Computed values

PBEsol on r²SCAN geometries run on TaN (P-62m), lithium diffusing interstitially (remark: not checked against measurements; may not be converged with the cell's size) finished: dissolution energy of Li at the rate-limiting saddle point (reference: bulk lithium) = 5.74 eV
RPBE on r²SCAN geometries run on Ta (P42/mnm), palladium diffusing interstitially (remark: not checked against measurements) finished: dissolution energy of Pd at the rate-limiting saddle point (reference: bulk palladium) = 3.55 eV
RPBE on r²SCAN geometries run on MoSi2 (I4/mmm), gallium diffusing interstitially (remark: not checked against measurements; may not be converged with the cell's size) finished: dissolution energy of Ga at the rate-limiting saddle point (reference: bulk gallium) = 5.83 eV
r2SCAN run on ZrB2 (P6/mmm), zinc diffusing interstitially (remark: not checked against measurements; may not be converged with the cell's size) finished: dissolution energy of Zn at the rate-limiting saddle point (reference: bulk zinc) = 10.94 eV